DFT results

orthorhombic AgMnPdO4 (Imma, No. 74) by r2SCAN+U → ratio of bulk to shear moduli (K/G) 4.91, longitudinal acoustic velocity 5.38 km s⁻¹, transverse sound velocity 2.15 km s⁻¹, mean sound speed 2.44 km s⁻¹, Θ_D 316 K, lower limit of lattice thermal conductivity 1.0 W m-1 K-1
hexagonal YRhAs (P-62m, No. 189) by r2SCAN meta-GGA (remark: metallic, and in good metals electrons carry most of the heat) → ratio of bulk to shear moduli (K/G) 2.48, longitudinal acoustic velocity 5.06 km s⁻¹, transverse sound velocity 2.59 km s⁻¹, mean sound speed 2.90 km s⁻¹, Θ_D 327 K, lower limit of lattice thermal conductivity 0.82 W m-1 K-1
orthorhombic FePd3 (Imm2, No. 44) by r2SCAN meta-GGA (remark: metallic, and in good metals electrons carry most of the heat) → ratio of bulk to shear moduli (K/G) 3.52, longitudinal acoustic velocity 4.75 km s⁻¹, transverse sound velocity 2.15 km s⁻¹, mean sound speed 2.43 km s⁻¹, Θ_D 297 K, lower limit of lattice thermal conductivity 0.85 W m-1 K-1
tetragonal Sc5Ir4Sn (P4/mmm, No. 123) by r2SCAN meta-GGA (remark: metallic, and in good metals electrons carry most of the heat) → ratio of bulk to shear moduli (K/G) 2.16, longitudinal acoustic velocity 4.55 km s⁻¹, transverse sound velocity 2.43 km s⁻¹, mean sound speed 2.72 km s⁻¹, Θ_D 309 K, lower limit of lattice thermal conductivity 0.76 W m-1 K-1
monoclinic Na3Mg2NpS6 (C2/m, No. 12) by r2SCAN meta-GGA → ratio of bulk to shear moduli (K/G) 1.74, longitudinal acoustic velocity 4.92 km s⁻¹, transverse sound velocity 2.81 km s⁻¹, mean sound speed 3.12 km s⁻¹, Θ_D 339 K, lower limit of lattice thermal conductivity 0.78 W m-1 K-1
La4AsP2Te (P2/m) by r2SCAN+rVV10 (remark: metallic, and in good metals electrons carry most of the heat) → ratio of bulk to shear moduli (K/G) 1.71, longitudinal acoustic velocity 4.74 km s⁻¹, transverse sound velocity 2.72 km s⁻¹, mean sound speed 3.02 km s⁻¹, Θ_D 291 K, lower limit of lattice thermal conductivity 0.59 W m-1 K-1
triclinic C10H12F6FeN4O6S2 (P-1, No. 2) by r2SCAN+rVV10 → ratio of bulk to shear moduli (K/G) 2.01, longitudinal acoustic velocity 3.42 km s⁻¹, transverse sound velocity 1.87 km s⁻¹, mean sound speed 2.09 km s⁻¹, Θ_D 277 K, lower limit of lattice thermal conductivity 0.79 W m-1 K-1
Zr4CoN2 (Cmcm) by r2SCAN meta-GGA (remark: metallic, and in good metals electrons carry most of the heat) → ratio of bulk to shear moduli (K/G) 1.59, longitudinal acoustic velocity 6.77 km s⁻¹, transverse sound velocity 3.96 km s⁻¹, mean sound speed 4.39 km s⁻¹, Θ_D 530 K, lower limit of lattice thermal conductivity 1.3 W m-1 K-1
orthorhombic DyFeC2 (Amm2, No. 38) by r2SCAN meta-GGA (remark: metallic, and in good metals electrons carry most of the heat) → ratio of bulk to shear moduli (K/G) 1.59, longitudinal acoustic velocity 5.88 km s⁻¹, transverse sound velocity 3.44 km s⁻¹, mean sound speed 3.82 km s⁻¹, Θ_D 492 K, lower limit of lattice thermal conductivity 1.3 W m-1 K-1
cubic Zr6CuZn (Pm-3, No. 200) by r2SCAN meta-GGA (remark: metallic, and in good metals electrons carry most of the heat) → ratio of bulk to shear moduli (K/G) 2.28, longitudinal acoustic velocity 4.85 km s⁻¹, transverse sound velocity 2.55 km s⁻¹, mean sound speed 2.85 km s⁻¹, Θ_D 311 K, lower limit of lattice thermal conductivity 0.74 W m-1 K-1
tetragonal TaNi3Zn2 (P4/mmm, No. 123) by r2SCAN meta-GGA (remark: metallic, and in good metals electrons carry most of the heat) → ratio of bulk to shear moduli (K/G) 2.67, longitudinal acoustic velocity 5.06 km s⁻¹, transverse sound velocity 2.53 km s⁻¹, mean sound speed 2.84 km s⁻¹, Θ_D 365 K, lower limit of lattice thermal conductivity 1.1 W m-1 K-1
hexagonal Nb2VMn3 (P6_3/mmc, No. 194) by r2SCAN meta-GGA (remark: metallic, and in good metals electrons carry most of the heat) → ratio of bulk to shear moduli (K/G) 1.64, longitudinal acoustic velocity 5.63 km s⁻¹, transverse sound velocity 3.26 km s⁻¹, mean sound speed 3.62 km s⁻¹, Θ_D 442 K, lower limit of lattice thermal conductivity 1.1 W m-1 K-1